Computed values

compound	space group	theory	result
monoclinic K3U2VTe6	C2/m	r2SCAN+rVV10	Vzz at the V nucleus -1.37 ×10²¹ V/m²; η of the EFG at V 0.48; absolute value of the nuclear quadrupole coupling constant of vanadium 1.72 MHz; maximum vanadium nuclear quadrupole resonance (NQR) frequency 0.360 MHz
tetragonal ScPd6Al	P4/mmm	r²SCAN	Vzz at the Sc nucleus -0.05 ×10²¹ V/m²; η of the EFG at Sc 0.00; absolute value of the nuclear quadrupole coupling constant of scandium 0.292 MHz; maximum scandium nuclear quadrupole resonance (NQR) frequency 0.063 MHz; Vzz at the Al nucleus -0.30 ×10²¹ V/m²; η of the EFG at Al 0.00